{"compound": "Al2AsSb", "space_group": "Cm", "system": "(010) surface, 13.2 Å film", "method": "DFT (LDA)", "WF [eV]": 4.27}
{"compound": "CrTi2Zr2N5(010) surface", "space_group": "Immm", "system": "4.4 Å thick film", "method": "DFT-PBEsol", "WF [eV]": 2.86}
{"compound": "VTiO4(100) surface", "space_group": "I-4m2", "system": "7.5 Å thick film", "method": "DFT-PBE", "WF [eV]": 4.66}
{"compound": "GaCu2Sr(11-20) surface", "space_group": "R-3m", "system": "6.4 Å thick film", "method": "DFT-PBEsol", "WF [eV]": 3.51}
{"compound": "NiPdGe2(010) surface", "space_group": "Pmc21", "system": "18.0 Å thick film", "method": "DFT-PBE", "WF [eV]": 4.06}
{"compound": "AlCuTi(11-20) surface", "space_group": "P3m1", "system": "5.6 Å thick film", "method": "rev-vdW-DF2", "WF [eV]": 3.96}
{"compound": "AlAs", "system": "(11-20) film, about 9 Å thick", "method": "DFT-PBEsol", "WF [eV]": 5.11}
{"compound": "FeGeSi(010) surface", "space_group": "Ima2", "system": "8.5 Å thick film", "method": "DFT-PBEsol", "WF [eV]": 4.88}
{"compound": "rutile-type molybdenum dioxide(001) surface", "system": "5.4 Å thick film", "method": "WC", "WF [eV]": 4.13, "observed": "MoO2 (P21/c): work function = 5.9 eV (photoemission spectroscopy)"}
{"compound": "ordered W0.5Mo0.5Si2(100) surface", "space_group": "C2/m", "system": "3.9 Å thick film", "method": "DFT-PBEsol", "WF [eV]": 4.51}
{"compound": "CuAu(11-20) surface", "space_group": "P-6m2", "system": "7.1 Å thick film", "method": "DFT-r2SCAN", "WF [eV]": 4.80}
{"compound": "IrRu(110) surface", "space_group": "P4/mmm", "system": "9.5 Å thick film", "method": "DFT-r2SCAN", "WF [eV]": 5.26}
{"compound": "MoWTaSi6(100) surface", "space_group": "Fmm2", "system": "4.6 Å thick film", "method": "DFT-PBEsol", "WF [eV]": 4.55}
{"compound": "FeCo(11-20) surface", "space_group": "P-6m2", "system": "8.7 Å thick film", "method": "DFT-PBE", "WF [eV]": 4.11}
{"compound": "NbS2 (niobium disulfide)", "system": "ultrathin sheet", "method": "DFT-HSE06", "remark": "doubtful: this k-mesh is coarse for a metal", "WF [eV]": 6.23}
{"compound": "BiRb3(0001) surface", "space_group": "P63/mmc", "system": "17.4 Å thick film", "method": "DFT-PBE", "remark": "doubtful", "WF [eV]": 2.17}